Computed values

With HISS, we obtain for SnMoS<sub>2</sub>Se<sub>2</sub> (space group P-6m2, no. 187) a computed minimum direct band gap of 1.379 eV.
With rSCAN, we obtain for CsKNa2Te2 (space group P4mm) a hole conductivity effective mass (directional harmonic mean) of 1.026 m₀.
Calculations on CoCN2 (space group P63/mmc) with PBEsol+SOC yield a computed band gap of 0.00 eV.
Calculations on K<sub>2</sub>BaS<sub>2</sub> (space group I4/mmm, no. 139) with rSCAN yield a computed minimum direct band gap of 2.664 eV.
With GGA-PBEsol, we obtain for SiSn (space group P6<sub>3</sub>mc, no. 186) a frequency of the lowest Γ-point optical mode (negative values denote imaginary frequencies) of 43.69 1/cm.
With GGA-PBEsol, we obtain for BSiGeP (space group Cc, no. 9) a ΔH<sub>f</sub> of -0.09 eV atom⁻¹.
Calculations on Rh<sub>2</sub>PdAuNi<sub>4</sub>Ge<sub>4</sub> (space group I4mm, no. 107) (biaxial ε<sub>∥</sub> = +1.6%, (001) plane) with GGA-PBEsol (remark: without LO-TO splitting) yield an ω<sub>max</sub>(Γ) of 307 1/cm.
With GGA-PBEsol, we obtain for HfZrNb2Si2 (space group I4mm) a ΔH<sub>f</sub> of -0.77 eV atom⁻¹.